Within ωB97M-V//r2SCAN+rVV10, the reaction O-H* + Mo(cht)(CO)3 → O-Mo(CO)3(cht·H)* (Mo(cht)(CO)3 = tricarbonyl(cycloheptatriene)molybdenum) at a full inhibitor layer of bis(dimethylamino)dimethylsilane (bound by SiMe2(NMe2)2 + H* → SiC4H12N* + C2H7N; 2.1 per nm²), less one molecule per cell, on amorphous SiO2 with 4.1 OH per nm² (1.45 nm² cell) (remark: not checked against measurements; a lower path may exist; one patch of a glass that a learned potential made; the reference layer relaxed to a lower form; the slab has a lower form) is found to have a transition-state energy (relative to the separated reactants) of 0.70 eV, an activation barrier (from the adsorbed state) of 1.59 eV and a shift of the transition-state energy by the inhibitor (inhibited less uninhibited surface, each at its best site) of 0.67 eV.
The reaction Si-N + NH3 → Si-NH2 + H-N of one molecule with one Si-N bond in amorphous-phase Si3N4 (one representative bond, d(Si–N) = 1.74 Å, forming ∠Si–N–Si = 109° and 130°, attacked Si bound to 4 N, leaving N to 3 Si) was studied in PBE0-D3(BJ) on r2SCAN+rVV10 geometries (remark: barely checked against measurements; a learned potential made the glass; probably about 0.2 eV too low, to judge by coupled cluster on molecules; the attacked bond doesn't fully break; a higher saddle may lie on the way), where its transition-state energy (relative to the free gas and the empty glass) equals 2.43 eV.
The reaction Ru(dmbd)(CO)3 → C9H9O3Ru* + H* (by C-H scission; Ru(dmbd)(CO)3 = tricarbonyl(2,3-dimethylbutadiene)ruthenium) at a full inhibitor layer of butanethiol (bound by BuSH → C4H9S* + ½ H2; 5.7 per nm²) on bare Ru(0001) (1.57 nm² cell) was studied in r2SCAN+rVV10 (remark: not checked against measurements; a structure isn't fully relaxed; from a constrained structure, not a true saddle), where its transition-state energy (relative to the separated reactants) equals 6.39 eV, its activation barrier (from the adsorbed state) equals 6.89 eV and its shift of the transition-state energy by the inhibitor (inhibited less uninhibited surface, each at its best site) equals 10.24 eV.
Within rev-vdW-DF2//r2SCAN+rVV10, the reaction [C2H5O]* + HfCp(NMe2)3 → NMe2* + [C2H5O]Hf(C5H5)(NMe2)2 (HfCp(NMe2)3 = (cyclopentadienyl)tris(dimethylamido)hafnium) at a full inhibitor layer of ethanol (bound by EtOH → C2H5O* + ½ H2; 6.7 per nm²) on bare W(110) (1.48 nm² cell) (remark: not checked against measurements; an inhibitor lifts off the surface, over an unknown barrier; from a constrained structure, not a true saddle) is found to have a transition-state energy (relative to the separated reactants) of 4.22 eV and an activation barrier (from the adsorbed state) of 4.88 eV.